Calculated properties

interstitial Ir in amorphous Na<sub>2</sub>Si<sub>2</sub>O<sub>5</sub>, charge state +1, averaged over the lowest-energy site in each cell / r2SCAN (remark: a learned potential made the glass) / Bader charge of Ir 0.42 e / net spin moment 0.0 μB
interstitial Ir in amorphous Si<sub>2</sub>N<sub>2</sub>O, charge state +3, averaged over the lowest-energy site in each cell / r2SCAN (remark: a learned potential made the glass; the guest binds to a flaw of the glass in some cells) / Bader charge of Ir 0.93 e / net spin moment 0.7 μB
interstitial Ir in amorphous Ta<sub>3</sub>N<sub>5</sub>, charge state +2, averaged over the lowest-energy site in each cell / r2SCAN (remark: a learned potential made the glass; charge or spin leaves the guest in some cells) / Bader charge of Ir 0.88 e / net spin moment 1 μB
interstitial Ir in amorphous Hf<sub>2</sub>Si<sub>2</sub>O<sub>5</sub>N<sub>2</sub>, charge state -1, averaged over the lowest-energy site in each cell / r2SCAN (remark: a learned potential made the glass) / Bader charge of Ir -0.47 e / net spin moment 0.0 μB
interstitial Ir in amorphous HfAl<sub>2</sub>O<sub>5</sub>, charge state +1, averaged over the lowest-energy site in each cell / r2SCAN (remark: a learned potential made the glass) / Bader charge of Ir 0.44 e / net spin moment 0.0 μB
single Ir atom inserted into an amorphous SiCN:H network with 21 at.% H, in charge state +1, mean value across supercells / r2SCAN (remark: the glass is a bond-switching model; a saddle is unconfirmed) / Bader charge of Ir (at the transition state of migration) -0.42 e / net spin moment (at the transition state of migration) 0.0 μB / distance from Ir to its nearest atom (at the transition state of migration) 1.64 Å / strain energy of the glass (at the transition state of migration) 5.37 eV
titanium nitride [Fm-3m], iridium diffusion via vacancies, on the Ti sublattice, in a pair with one Ti vacancy / r2SCAN / Bader charge of Ir (in the lowest state) 0.99 e / magnetic moment of Ir (in the lowest state) 0 μB / relaxation volume (in the lowest state) -1.3 Å³ / shortest Ir-N distance (in the lowest state) 2.09 Å
purple plague [Fm-3m], iridium diffusion via vacancies, on the Al sublattice, in a pair with one Al vacancy / r2SCAN / Bader charge of Ir (in the lowest state) -1.99 e / magnetic moment of Ir (in the lowest state) 0 μB / relaxation volume (in the lowest state) -5.9 Å³ / shortest Ir-Al distance (in the lowest state) 2.58 Å / shortest Ir-Au distance (in the lowest state) 2.97 Å
clean Ir(111), surface Ir atom (bonded to H and 9 Ir; level with the adsorbate-free surface's top heavy atom; one of 2 alike) beside reacted SiH2(NHtBu)2 (split into C8H20N2Si (on Ir) and 2 × H (on Ir)), adsorption density 0.63 nm⁻² / r2SCAN on r2SCAN+rVV10 geometries (remark: other products may be lower) / Bader charge of Ir (ground state) -0.06 e / Bader charge of Ir (with the core hole, counting its charge) -0.21 e / range of the initial-state Ir 4f7/2 shifts over the like atoms (highest less lowest) 0.08 eV
interstitial Ir in amorphous Ta<sub>2</sub>O<sub>5</sub>, charge state +2, averaged over the lowest-energy site in each cell / r2SCAN (remark: a learned potential made the glass) / Bader charge of Ir 1.05 e / net spin moment 1 μB
titanium diboride [P6/mmm], iridium diffusion via vacancies, on the Ti sublattice, in a pair with one Ti vacancy / r2SCAN / Bader charge of Ir (in the lowest state) -0.05 e / magnetic moment of Ir (in the lowest state) 0 μB / relaxation volume (in the lowest state) -1.7 Å³ / shortest Ir-B distance (in the lowest state) 2.33 Å / shortest Ir-Ti distance (in the lowest state) 2.99 Å
iridium monosilicide [Pnma], MnP prototype, lattice parameters ordered b < a < c / r2SCAN / Bader charge of Ir (on the site beside 6 Si and 2 Ir) -1.32 e / Bader charge of Si (on the site beside 6 Ir and 2 Si) 1.32 e
niobium disilicide [P6<sub>2</sub>22], iridium interstitial defect / r2SCAN / Bader charge of Ir -3.12 e / magnetic moment of Ir 0 μB / relaxation volume 22.6 Å³ / shortest Ir-Si distance 2.23 Å / shortest Ir-Nb distance 2.75 Å